First-principles data

| compound | symmetry | case | method | remark | result |
|---|---|---|---|---|---|
| Pd8Si2S | P-1 | neutral Si vacancy, 33-atom cell, from the pure elements | r²SCAN | - | E_f 2.73 eV |
| Y2PtAs2 | P63mc | (11-20) surface, 8.5 Å film | r²SCAN | doubtful | ionization potential (IP) 4.00 eV |
| Fe₄IrAl₅ | - | thin (110)-oriented layer, about 8 Å thick, with indium in place of the outermost aluminum | GGA-PBEsol | - | work function φ 4.12 eV |
| ScPtSn | F4̄3m | (110) surface, d_slab = 9.0 Å | r²SCAN | - | ⟨dNN⟩ 2.660 Å; film thickness (nucleus to nucleus) 6.830 Å; minimum nearest-neighbour distance 2.608 Å |